When GeSi2O6 (C2) (+1.5% biaxial strain in the (010) plane, other dimensions held) is calculated with DFT-PBE (remark: doubtful), the d_max from O to its first coordination shell is 1.771 angstrom.

When TiTaO4 (Pmn2_1) (+1% biaxial strain in the (100) plane) is calculated with DFT-PBE, the d_max from O to its first coordination shell is 2.126 angstrom and the out-of-plane strain ε⊥ for the (100) orientation is -0.815 %.

When TaSbO5 (P2/m) (+1.6% biaxial strain in the (001) plane) is calculated with DFT-PBE, the d_max from O to its first coordination shell is 2.222 angstrom and the out-of-plane strain ε⊥ for the (001) orientation is -1.347 %.

When BaSrHfZrO6 (Pmmm) is calculated with DFT-PBEsol, the d_max from O to its first coordination shell is 2.079 angstrom.

We ran DFT-PBEsol on GeSi3O8 (C2/m) (-0.8% biaxial strain in the (001) plane) and found that its d_max from O to its first coordination shell is 1.901 angstrom and its out-of-plane strain ε⊥ for the (001) orientation is 0.827 %.

We ran DFT (LDA) on ZrTi3O8 (C2/m) (at 3 GPa) and found that its d_max from O to its first coordination shell is 2.059 angstrom and its volume change is -1.236 %.

We ran DFT-PBE on BaSrCuO3 (Imm2) (+2% biaxial strain in the (001) plane) and found that its d_max from O to its first coordination shell is 2.091 angstrom and its out-of-plane strain ε⊥ for the (001) orientation is -1.397 %.

When Zn2As2O7 (C2/m) (-2% biaxial strain in the (010) plane) is calculated with DFT-r2SCAN, the d_max from O to its first coordination shell is 1.711 angstrom and the out-of-plane strain ε⊥ for the (010) orientation is 2.523 %.

We ran DFT-PBE on NaCo5O3F5 (Cm) (+3% uniaxial strain along [010]) (remark: not the ground state) and found that its d_max from O to its first coordination shell is 2.066 angstrom and its average transverse strain is -0.767 %.

When MgCdZn2O4 (Amm2) (+1.2% biaxial strain in the (001) plane) is calculated with DFT-PBE, the d_max from O to its first coordination shell is 2.261 angstrom and the out-of-plane strain ε⊥ for the (001) orientation is -1.165 %.

When o-HfO2 (Pca2_1) (+2% uniaxial strain along [100]) is calculated with DFT-PBE, the d_max from O to its first coordination shell is 2.335 angstrom and the average transverse strain is -0.363 %.

When MgZnO2 (Pmn2_1) (-2% uniaxial strain along [010]) is calculated with DFT-PBE, the d_max from O to its first coordination shell is 2.018 angstrom and the average transverse strain is 0.677 %.

When Zn4S3O (Cm) (+2.4% biaxial strain in the (010) plane) is calculated with DFT-PBEsol, the d_max from O to its first coordination shell is 2.118 angstrom and the out-of-plane strain ε⊥ for the (010) orientation is -1.986 %.

When ZnSnO2 (Pm) (+0.75% biaxial strain in the (001) plane) is calculated with DFT-PBE, the d_max from O to its first coordination shell is 2.239 angstrom and the out-of-plane strain ε⊥ for the (001) orientation is -0.897 %.

When Ag2CO3 (P21/m) (-2.4% uniaxial strain along [010]) is calculated with DFT-r2SCAN, the d_max from O to its first coordination shell is 1.303 angstrom and the average transverse strain is 0.927 %.

When Cr3SiO8 (Pmmm) (+2.4% uniaxial strain along [001]) is calculated with DFT-PBE, the d_max from O to its first coordination shell is 2.036 angstrom and the average transverse strain is -0.245 %.

When ZnMn2O4 (Imma) (-1% biaxial strain in the (001) plane) is calculated with DFT-PBE, the d_max from O to its first coordination shell is 2.219 angstrom.

We ran DFT-PBE on HfNb3O8 (Immm) (-3% biaxial strain in the (001) plane) and found that its d_max from O to its first coordination shell is 2.128 angstrom and its out-of-plane strain ε⊥ for the (001) orientation is 1.495 %.

We ran DFT-r2SCAN on TaNbO5 (P2/m) (+0.5% biaxial strain in the (100) plane) and found that its d_max from O to its first coordination shell is 2.087 angstrom and its out-of-plane strain ε⊥ for the (100) orientation is -0.356 %.

We ran DFT-PBE on WTiO4 (Cmmm) (-4.5% biaxial strain in the (100) plane) and found that its d_max from O to its first coordination shell is 1.987 angstrom and its out-of-plane strain ε⊥ for the (100) orientation is 1.805 %.

We ran DFT-PBE on ZrSi2O6 (C222) (+3% biaxial strain in the (010) plane) and found that its d_max from O to its first coordination shell is 1.648 angstrom and its out-of-plane strain ε⊥ for the (010) orientation is -3.637 %.

When TiVO4 (Pmc2_1) (+1% biaxial strain in the (001) plane) is calculated with DFT-PBE, the d_max from O to its first coordination shell is 1.981 angstrom and the out-of-plane strain ε⊥ for the (001) orientation is -0.612 %.

We ran DFT-PBE on Sr2RuSnO6 (C2/m) (+2% biaxial strain in the (100) plane) and found that its d_max from O to its first coordination shell is 2.136 angstrom and its out-of-plane strain ε⊥ for the (100) orientation is -1.387 %.

When SiO2 (C222_1) (+3% uniaxial strain along [001]) is calculated with DFT-r2SCAN, the d_max from O to its first coordination shell is 1.614 angstrom and the average transverse strain is 0.111 %.